DFT results

Hf1 P1 Sb1 Zr1 (R3m) by r2SCAN → formation energy per atom -1.2 eV atom⁻¹
In5 P1 Sb4 (R3m), under biaxial strain of +3% in the (0001) plane by r2SCAN → E_strained − E_unstrained 16.96 meV per atom, average in-plane normal stress (+ tensile, − compressive) 2.603 GPa
Ag1 Sb2 Ti6 (P-62m) by PET-OMAD-S (machine-learned potential) (remark: without LO-TO splitting) → highest-frequency Γ mode without LO–TO splitting 272 cm⁻¹
Ag2 Mn1 Pb1 Te4 (I-42m), constrained to the Ag2HgPbTe4 lattice by HSE06 → electronic density of states near the Fermi level (within about 0.2 eV) 0.058 states/eV per atom, spin polarization near E_F 29.19 %, largest atomic spin magnetic moment 4.656 μ_B
Hf1 Mn2 Ta1 (P4/mmm) by PBEsol (remark: doubtful: it relaxed to a cell whose proportions differ from the given one's by over 8%) → electronic density of states near the Fermi level (within about 0.4 eV) 0.855 states/eV per atom, spin polarization near E_F -14.96 %, largest atomic spin magnetic moment 0.245 μ_B
Ag2 In1 Sb2 Sn1 (R3m), [0001] axis strained uniaxially by -1.5% by HSEsol → average volume per atom 25 A^3/atom
Co5 Zr1 (F-43m) by PBEsol → average volume per atom 12 A^3/atom
C1 Cd2 Sc2 (R-3m) by PBEsol → lowest q = 0 optical phonon frequency ν_opt (minus sign if imaginary) 53.19 cm⁻¹, ρ_ab (phonon-limited, 300 K) 22.14 μΩ·cm, c-axis ρ_e-ph at 300 K 51.20 μΩ·cm, e-ph coupling constant 0.424, electron mean free path at 300 K 5.851 nm